First-principles data

## tetragonal Ta3Nb4Mn (#123), (110)-oriented surface, 6.8 Å film
PBEsol results
net magnetic moment μ: 0.05 μ_B/atom